DFT results

LAK on r2SCAN geometries run on β-Ga2O3:Br (C2/m) with [Br] = 3.2×10²¹ cm⁻³ (5.56% of the O sites), periodic array of neutral dopants, site beside 3 Ga (1 of them tetrahedral), at the undoped r2SCAN lattice, no spin-orbit coupling (remark: not checked against measurements; forms that distort the whole host were lower) finished: rms electron–impurity matrix element times supercell volume at momentum transfer 0.87 Å⁻¹, 1.74 eV from the band edge = 49 eV Å³
DFT-r2SCAN run on Si3Ge in the P-4m2 structure with 3.12% substitution of Ge by C (3.8×10²⁰ cm⁻³), ordered alloy, periodic array of neutral dopants, at the undoped r2SCAN lattice, no spin-orbit coupling (remark: not checked against measurements) finished: rms electron–impurity matrix element times supercell volume at momentum transfer 0.57 Å⁻¹, 0.21 eV from the band edge = 22 eV Å³
TASK on r2SCAN geometries run on Si (Fd-3m) substitutionally doped with 1.5×10²¹ cm⁻³ As (3.12 at.%), periodic array of neutral dopants, at the undoped r2SCAN lattice, no spin-orbit coupling (remark: not checked against measurements) finished: rms electron–impurity matrix element times supercell volume at momentum transfer 1.15 Å⁻¹, 0.13 eV from the band edge = 44 eV Å³
DFT-r2SCAN run on SnO2 (P42/mnm) with W on 6.25% of the Sn sites (1.7×10²¹ cm⁻³), periodic array of neutral dopants, at the undoped r2SCAN lattice, no spin-orbit coupling (remark: not checked against measurements; dopant states pin the Fermi level, so the carrier count is an estimate) finished: rms electron–impurity matrix element times supercell volume at momentum transfer 0.82 Å⁻¹, 1.90 eV from the band edge = 57 eV Å³
LAK on r2SCAN geometries run on SnO2 (tetragonal, P42/mnm) with 2.08% Mo occupancy of the Sn site (5.7×10²⁰ cm⁻³), periodic array of neutral dopants, at the undoped r2SCAN lattice, no spin-orbit coupling (remark: not checked against measurements) finished: rms electron–impurity matrix element times supercell volume at momentum transfer 0.57 Å⁻¹, 1.07 eV from the band edge = 78 eV Å³
HSE06 on r2SCAN geometries run on β-Ga2O3 (C2/m) with Sn on 8.33% of the Ga sites (3.2×10²¹ cm⁻³), periodic array of neutral dopants, site beside 6 O, at the undoped r2SCAN lattice, site symmetry m, no spin-orbit coupling (remark: not checked against measurements) finished: rms electron–impurity matrix element times supercell volume at momentum transfer 0.87 Å⁻¹, 1.74 eV from the band edge = 79 eV Å³
TASK on r2SCAN geometries run on hexagonal ZnO (P63mc) with Cd substituting for 6.25% of the Zn atoms (2.6×10²¹ cm⁻³), periodic array of neutral dopants, at the undoped r2SCAN lattice, no spin-orbit coupling (remark: not checked against measurements) finished: rms electron–impurity matrix element times supercell volume at momentum transfer 0.60 Å⁻¹, 1.05 eV from the band edge = 53 eV Å³
DFT-r2SCAN run on β-Ga2O3:B (C2/m) with [B] = 3.2×10²¹ cm⁻³ (8.33% of the Ga sites), periodic array of neutral dopants, site beside 4 O, at the undoped r2SCAN lattice, no spin-orbit coupling (remark: not checked against measurements) finished: rms electron–impurity matrix element times supercell volume at momentum transfer 0.87 Å⁻¹, 1.74 eV from the band edge = 57 eV Å³
DFT-r2SCAN run on InGaZnO4 (R3m) with Ge on 6.25% of the In sites (7.7×10²⁰ cm⁻³), crystal with Ga and Zn in separate layers, periodic array of neutral dopants, at the undoped r2SCAN lattice, no spin-orbit coupling (remark: not checked against measurements) finished: rms electron–impurity matrix element times supercell volume at momentum transfer 0.60 Å⁻¹, 1.09 eV from the band edge = 37 eV Å³
DFT-r2SCAN run on Si-site-doped SiGe (F-43m) with 3.7×10²⁰ N atoms per cm³ (1.56% of that sublattice), ordered alloy, periodic array of neutral dopants, at the undoped r2SCAN lattice, no spin-orbit coupling (remark: not checked against measurements) finished: rms electron–impurity matrix element times supercell volume at momentum transfer 0.57 Å⁻¹, 0.04 eV from the band edge = 160 eV Å³
DFT-r2SCAN run on crystalline InGaZnO4 (R3m) at a substitutional Sn doping level of 3.1×10²¹/cm³ (Ga-site fraction 25%), crystal with Ga and Zn in separate layers, periodic array of neutral dopants, at the undoped r2SCAN lattice, no spin-orbit coupling (remark: not checked against measurements) finished: rms electron–impurity matrix element times supercell volume at momentum transfer 1.12 Å⁻¹, 2.69 eV from the band edge = 95 eV Å³
HSE06 on r2SCAN geometries run on crystalline InGaZnO4 (R3m) at a substitutional Sn doping level of 1.4×10²¹/cm³ (In-site fraction 11.1%), crystal with Ga and Zn in separate layers, periodic array of neutral dopants, at the undoped r2SCAN lattice, no spin-orbit coupling (remark: not checked against measurements) finished: rms electron–impurity matrix element times supercell volume at momentum transfer 0.73 Å⁻¹, 1.51 eV from the band edge = 36 eV Å³
TASK on r2SCAN geometries run on Ge (Fd-3m) with Te on 3.12% of the Ge sites (1.4×10²¹ cm⁻³), periodic array of neutral dopants, at the undoped r2SCAN lattice, no spin-orbit coupling, conduction band edge taken at L (remark: not checked against measurements) finished: rms electron–impurity matrix element times supercell volume at momentum transfer 1.11 Å⁻¹, 0.03 eV from the band edge = 84 eV Å³
TASK on r2SCAN geometries run on crystalline InGaZnO4 (R3m) at a substitutional Al doping level of 1.4×10²¹/cm³ (In-site fraction 11.1%), crystal with Ga and Zn in separate layers, periodic array of neutral dopants, at the undoped r2SCAN lattice, no spin-orbit coupling (remark: not checked against measurements) finished: rms electron–impurity matrix element times supercell volume at momentum transfer 0.73 Å⁻¹, 1.51 eV from the band edge = 56 eV Å³
LAK on r2SCAN geometries run on Fd-3m Si_(1−x)Te_x with x = 1.56% (7.7×10²⁰ substitutional Te atoms per cm³), periodic array of neutral dopants, at the undoped r2SCAN lattice, no spin-orbit coupling (remark: not checked against measurements) finished: rms electron–impurity matrix element times supercell volume at momentum transfer 0.58 Å⁻¹, 0.04 eV from the band edge = 28 eV Å³
HSE06 on r2SCAN geometries run on SnO2 (P42/mnm) with Si on 3.12% of the Sn sites (8.6×10²⁰ cm⁻³), periodic array of neutral dopants, at the undoped r2SCAN lattice, no spin-orbit coupling (remark: not checked against measurements) finished: rms electron–impurity matrix element times supercell volume at momentum transfer 0.66 Å⁻¹, 1.28 eV from the band edge = 27 eV Å³